Simulation summary

* indium substituting for hafnium near the interface of amorphous HfO2 on amorphous In2O3, at a depth of 5.4 Å in amorphous HfO2 from interface 1, 7-fold coordinated by O: HSE06 (remark: one site in one model; a metastable level; includes a wider rearrangement of the stack; involves a charge at which the stack's own anions bond to each other; this method missed its lab check) E_t − E_v (+1/0), a-In2O3 1.51 eV, energy from the +1/0 transition level up to the amorphous In2O3 CBM 0.53 eV, E_t − E_v (+1/0), a-HfO2 1.77 eV, energy from the +1/0 transition level up to the amorphous HfO2 CBM 3.78 eV